According to r²SCAN+rVV10 with HSE06 band edges, orthorhombic AlGaN2 (010) [wurtzite (10-10)] contacted by bcc W (100) (remark: this method failed a lab check: a barrier's change between two metals on one substrate) has an electron Schottky barrier of 1.99 eV and a hole Schottky barrier of 2.40 eV.